First-principles data

crystal	case	theory	remark	E_rem, lowest value among the sites found, any ligands sourced from the surface [eV]
fluorinated α-Al2O3 (0001) surface with 15.3 bridging F/nm², after uptake of 1.5 HF/nm²	removal of one surface atom as AlF3(g), 1.37 nm² surface cell	r2SCAN+rVV10	not checked against measurements; a rebuilt layer, which a real surface needn't reach; an upper bound	3.23
rearranged form of bare C54-TiSi2(001), after adsorbing 15.3 H per nm²	removal of one surface atom as SiH4(g), 1.57 nm² surface cell	r2SCAN+rVV10	not checked against measurements; a rebuilt layer, which a real surface needn't reach; an upper bound	1.65
Si(111) with one Cl on every top Si atom after Cl→F exchange of 2.6 per nm²	removal of one surface atom as SiF(g), 1.15 nm² surface cell	r2SCAN+rVV10	not checked against measurements; an upper bound	6.22
initially clean InP(110) with 8.2 adsorbed HF molecules per nm²	removal of one surface atom as In(g), 1.47 nm² surface cell	rev-vdW-DF2//r2SCAN+rVV10	not checked against measurements; a rebuilt layer, which a real surface needn't reach; an upper bound	4.25
initially bare Ge(100), with buckled dimers (p(2×2)), after adsorbing 15.6 F per nm²	removal of one surface atom as GeF2(g), 1.28 nm² cell	RPBE//r2SCAN+rVV10	not checked against measurements; a rebuilt layer, which a real surface needn't reach; an upper bound	-0.09
TiN(100) + 1.4 O/nm² (adsorbed on the bare surface)	removal of one surface atom as TiO(g), 0.71 nm² surface cell	rev-vdW-DF2//r2SCAN+rVV10	not checked against measurements; a rebuilt layer, which a real surface needn't reach; an upper bound	7.20
Cl-terminated Si0.5Ge0.5(100)-(2×1) (one Cl per dimer atom) after adsorption of 19.6 O atoms/nm²	removal of one surface atom as SiCl(g), 1.23 nm² surface cell	RPBE//r2SCAN+rVV10	not checked against measurements; a rebuilt layer, which a real surface needn't reach; an upper bound; one random arrangement of the alloy	11.28
H-covered Al(111) at a coverage of 21.8 H atoms/nm², starting from the clean surface	removal of one surface atom as AlH(g), 0.83 nm² surface cell	r2SCAN+rVV10	not checked against measurements; a rebuilt layer, which a real surface needn't reach; an upper bound	3.54
hydroxylated bixbyite In2O3(111), with 3.4 bridging OH per nm², after adsorbing 4.5 HF per nm²	removal of one surface atom as InF3(g), 1.78 nm² cell	RPBE//r2SCAN+rVV10	not checked against measurements; a rebuilt layer, which a real surface needn't reach; an upper bound	3.21
amorphous HfO2 after F-for-OH substitution at 5.0 nm⁻², from an initial OH coverage of 6.7 nm⁻²	removal of one surface atom as HfF4(g), 1.20 nm² surface cell	r2SCAN+rVV10	not checked against measurements; a rebuilt layer, which a real surface needn't reach; an upper bound; one patch of a glass that a learned potential made	5.30
I-covered Cu(110) at a coverage of 8.4 I atoms/nm², starting from the clean surface	removal of one surface atom as CuI2(g), 0.72 nm² surface cell	r2SCAN+rVV10	not checked against measurements; a rebuilt layer, which a real surface needn't reach; an upper bound	2.00
hydroxylated anatase TiO2(001) (4.7 nm⁻² terminal OH) with 0.8 nm⁻² adsorbed HF	removal of one surface atom as H2O(g), 1.28 nm² surface cell	rev-vdW-DF2//r2SCAN+rVV10	not checked against measurements; a rebuilt layer, which a real surface needn't reach; an upper bound	0.73
Br-covered Pt(111) at a coverage of 11.2 Br atoms/nm², starting from the clean surface	removal of one surface atom as PtBr2(g), 0.80 nm² surface cell	r2SCAN+rVV10	not checked against measurements; a rebuilt layer, which a real surface needn't reach; an upper bound; r2SCAN+rVV10's magnetism here may be an artefact	2.66
hydroxylated rutile SnO2(110), with 4.7 terminal OH and 4.7 bridging OH per nm², after replacing 7.0 OH per nm² by F	removal of one surface atom as SnF4(g), 1.29 nm² surface cell	HSE06//r2SCAN+rVV10	not checked against measurements; an upper bound; sensitive to the slab's thickness	6.17
initially bare monoclinic ZrO2(-111), after replacing 3.0 O per nm² by 2 Br each	removal of one surface atom as ZrBr4(g), 1.33 nm² cell	RPBE//r2SCAN+rVV10	not checked against measurements; an upper bound	1.48
4H-SiC(0001), with one H on each top Si atom, after adsorbing 8.1 H per nm²	removal of one surface atom as CH4(g), 0.98 nm² cell	rev-vdW-DF2//r2SCAN+rVV10	not checked against measurements; a rebuilt layer, which a real surface needn't reach; an upper bound; on the hexagonally stacked one of this polytype's two terraces	3.07
initially bare W(110), after adsorbing 21.2 F per nm²	removal of one surface atom as WF6(g), 0.85 nm² cell	rev-vdW-DF2//r2SCAN+rVV10	not checked against measurements; a rebuilt layer, which a real surface needn't reach; an upper bound	0.37
O-covered Ru(0001) at a coverage of 7.9 O atoms/nm², starting from the clean surface	removal of one surface atom as RuO3(g), 0.76 nm² surface cell	RPBE//r2SCAN+rVV10	not checked against measurements; an upper bound	6.14
initially bare α-quartz SiO2(0001), closed by siloxane bridges, after adsorbing 3.5 HCl per nm²	removal of one surface atom as H2O(g), 1.44 nm² cell	rev-vdW-DF2//r2SCAN+rVV10	not checked against measurements; a rebuilt layer, which a real surface needn't reach; an upper bound	1.25
F-covered Mo(110) at a coverage of 14.3 F atoms/nm², starting from the clean surface	removal of one surface atom as Mo(g), 0.84 nm² surface cell	RPBE//r2SCAN+rVV10	not checked against measurements; an upper bound	6.01
β-Si3N4(0001) (F: 6.0 nm⁻², NH: 6.0 nm⁻²) plus 0.7 adsorbed HF per nm²	removal of one surface atom as NH3(g), 1.50 nm² surface cell	rev-vdW-DF2//r2SCAN+rVV10	not checked against measurements; an upper bound	6.41
NiAl(110) + 4.3 Br/nm² (adsorbed on the bare surface)	removal of one surface atom as Ni(g), 0.92 nm² surface cell	r2SCAN+rVV10	not checked against measurements; an upper bound	5.56
initially bare MgO(100), after adsorbing 11.4 HF per nm²	removal of one surface atom as MgF2(g), 1.41 nm² cell	RPBE//r2SCAN+rVV10	not checked against measurements; a rebuilt layer, which a real surface needn't reach; an upper bound	4.31
AlN(10-10), with one F on each top Al and one H on each top N, after replacing 2.2 N per nm² by 3 F each	removal of one surface atom as AlF3(g), 0.93 nm² surface cell	r2SCAN+rVV10	not checked against measurements; a rebuilt layer, which a real surface needn't reach; an upper bound	2.66
reconstructed fluorinated (010) surface of β-Ga2O3, with F in terminal and bridging sites, following adsorption of 1.5 HF per nm²	removal of one surface atom as H2O(g), 1.37 nm² surface cell	RPBE//r2SCAN+rVV10	not checked against measurements; a rebuilt layer, which a real surface needn't reach; an upper bound	0.96
initially bare Rh(100), after adsorbing 10.5 O per nm²	removal of one surface atom as Rh(g), 1.15 nm² cell	r2SCAN+rVV10	not checked against measurements; a rebuilt layer, which a real surface needn't reach; an upper bound; r2SCAN+rVV10's magnetism here may be an artefact	7.43
F-covered Ir(111) at a coverage of 5.2 F atoms/nm², starting from the clean surface	removal of one surface atom as IrF4(g), 0.76 nm² surface cell	r2SCAN+rVV10	not checked against measurements; an upper bound	5.75